LDA predicts that In5GaP5As [P3m1] (remark: doubtful: the gap is so narrow that the bands may be crossed or inverted) has a calculated electronic band gap of 0.11 eV.
HISS gives Ti3Se2 [I4/mmm] (on the lattice of Hf3Se2) a calculated electronic band gap of 0.00 eV.
HSE06 gives As2CsRbSr2 [P4mm] a calculated electronic band gap of 1.42 eV.
WC gives AsInO4 [I41/a] (using the BiAsO4 cell parameters) a calculated electronic band gap of 0.00 eV.
HSEsol+SOC gives Zn2PbO4 [Fd-3m] a calculated electronic band gap of 1.13 eV.
optB88-vdW predicts that AlN6Sc2Y3 [P4/mmm] (remark: doubtful: the gap is so narrow that the bands may be crossed or inverted) has a calculated electronic band gap of 0.13 eV.
LC-ωPBE predicts that AuP2 [P21/c] has a calculated electronic band gap of 4.50 eV.
BEEF-vdW predicts that Al9Ti2W [Fmmm] has a calculated electronic band gap of 0.00 eV.
rMGGAC predicts that InO4V [F-43m] (remark: doubtful: the run may have ended in a false, metastable or unconverged electronic or spin state) has a calculated electronic band gap of 4.24 eV.
HSE06 predicts that NaSrInF6 [P312] (at 2.5 GPa) has a calculated electronic band gap of 7.89 eV.
HSE06 gives Cd3HgSeTe3 [Amm2] (on the lattice of Pb3HgSeTe3) a calculated electronic band gap of 0.38 eV.
HSE06 gives AuInLiY [F-43m] (using the LiYAuAl cell parameters) a calculated electronic band gap of 0.38 eV.